Simulation summary

According to HSE06+D3, Bi2O(SeO3)(SeO4) (space group C2/c, #15) has a calculated minimum direct energy gap of 4.52 eV, a calculated band gap in the presence of spin-orbit coupling of 3.77 eV, a D_calc of 6.62 g cm⁻³ and a ΔE vs. competing phases of 56 meV/atom.
At the HSE06 level, Pb2PdMoO6 (space group P21/m) shows a calculated minimum direct energy gap of 2.79 eV and a calculated band gap in the presence of spin-orbit coupling of 2.60 eV.
According to HSE06, Sr3(BO3)P (space group P63/mmc, #194) has a calculated minimum direct energy gap of 3.19 eV and a calculated band gap in the presence of spin-orbit coupling of 2.95 eV.
According to HSE06, LaAsO3 (space group P21/c) has a calculated minimum direct energy gap of 5.00 eV, a calculated band gap in the presence of spin-orbit coupling of 4.98 eV, a D_calc of 5.72 g cm⁻³ and a ΔE vs. competing phases of -28 meV/atom.
When AlP (F-43m) is measured, the smallest direct gap is 3.62 eV. According to HSE06, wurtzite AlP (space group P63mc, #186) has a calculated minimum direct energy gap of 3.24 eV.
At the HSE06+D3 level, KW2O4F5 (space group I-42m, #121) shows a calculated minimum direct energy gap of 5.22 eV, a calculated band gap in the presence of spin-orbit coupling of 5.14 eV, a D_calc of 5.15 g cm⁻³ and a ΔE vs. competing phases of 43 meV/atom.
At the r²SCAN+rVV10 level, HgB4As4S (space group I-4, #82) shows a calculated minimum direct energy gap of 1.75 eV.
According to HSE06, Al3O4(OH) (space group C2) has a calculated minimum direct energy gap of 7.78 eV.
According to HSE06, OsSbP (space group P21/c) has a calculated minimum direct energy gap of 1.23 eV and a calculated band gap in the presence of spin-orbit coupling of 0.98 eV.
Measurements on CdAs2 (I4122) find a band gap of 1.0 eV (298 K). According to HSE06, CdAs2 (space group I4122, #98) has a calculated minimum direct energy gap of 1.49 eV and a calculated band gap in the presence of spin-orbit coupling of 0.91 eV.
As measured, BaO2 (I4/mmm) has a density of 5.43 g/cm³ (tetragonal). According to HSE06, CaC2-type BaO2 has a calculated minimum direct energy gap of 3.72 eV, a D_calc of 5.66 g cm⁻³ and a ΔE vs. competing phases of -205 meV/atom.
According to HSE06, Si3O3(PO4)2 (space group P-1, #2) has a calculated minimum direct energy gap of 7.56 eV.
According to HSE06, HgTiO3 (space group R3c) has a calculated minimum direct energy gap of 2.82 eV and a calculated band gap in the presence of spin-orbit coupling of 2.76 eV.
According to HSE06, Hf7O11N2 (space group P1, #1) has a calculated minimum direct energy gap of 5.10 eV and a calculated band gap in the presence of spin-orbit coupling of 5.02 eV.
At the r2SCAN level, CuCrTi2S6 (space group P312) shows a calculated minimum direct energy gap of 0.50 eV.
According to HSE06, AgAlSeS (space group I212121, #24) has a calculated minimum direct energy gap of 2.78 eV and a calculated band gap in the presence of spin-orbit coupling of 2.69 eV.